[ωB97X-D3(BJ)] the gas-phase ligand exchange GeCl4 + SiH2Cl2 → GeHCl3 + SiHCl3: Si-Cl distance (new bond, second product) = 2.03 Å, Mayer bond order of the second product's new silicon–chlorine bond = 1.22, Hirshfeld (stockholder) charge on the second product's Si atom = 0.35 e
[ωB97M-V//ωB97X-D3(BJ)] gaseous Ir(CNMe), name: (methyl isocyanide)iridium: multiplicity of the electronic ground state = 2
[HSE06] β-phase Ga2O3(010) with an amorphous SiO2 overlayer, O atom (bonded to 3 Ga at 1.84 to 1.93 Å; 5.5 Å into the β-Ga2O3 from the interface) in a stack (remark: one small model of the interface): IAO atomic charge of oxygen in the electronic ground state = -0.77 e
[r2SCAN+rVV10] wurtzite Al0.75Sc0.25N with Be on 2.08% of the cation sites and O on 2.08% of the anion sites, fully relaxed, single Al35Sc12BeN47O SQS, single domain (remark: not checked against measurements): stiffness coefficient C11 = 325 GPa, stiffness coefficient C12 = 146 GPa, stiffness coefficient C13 = 128 GPa, stiffness coefficient C33 = 243 GPa, stiffness coefficient C44 = 106 GPa
[ωB97M-V//ωB97X-D3(BJ)] NbF2⁺ formation from gaseous NbOF2⁺ by neutral loss of O (remark: not checked against measurements; unsure, as CCSD(T) disagrees): dissociation energy at 0 K = 6.23 eV
[PBEsol ΔSCF on r2SCAN+rVV10 geometries] bare CoSi2(111) slab whose topmost trilayer is Si–Co–Si, N atom (in C8H21N2Si; bonded to 2 C and Si, and to Si of the surface; one of 2 alike) of reacted SiH2(NEt2)2 (split into C8H21N2Si (on Co and Si) and H (on Co)), 0.91 nm⁻² coverage (remark: its lab check passed, but had no case like this; other products may be lower): N 1s BE (vs. EF, one-point calibration to experiment) = 399.51 eV
[r2SCAN+rVV10] bilayer MoS2 (0° twist, halfway between AbA BcB and AbA CaC), 8 GPa out-of-plane compression, bottom-to-top site notation, anions capitalized (remark: not checked against measurements): H − H(AbA BcB) = 55.60 meV per unit cell, van der Waals gap (distance between facing atomic planes) = 2.686 Å
[rev-vdW-DF2] HfCl2 adsorbate on the Hf/N-terminated HfN(100) facet: shortest Hf-N distance (adsorbate Hf, surface N) = 2.08 Å, minimum Hf(ads)-Hf(surf) bond distance = 3.12 Å, shortest Cl-Hf distance (adsorbate Cl, surface Hf) = 2.67 Å, intra-adsorbate Hf–Cl bond length = 2.45 Å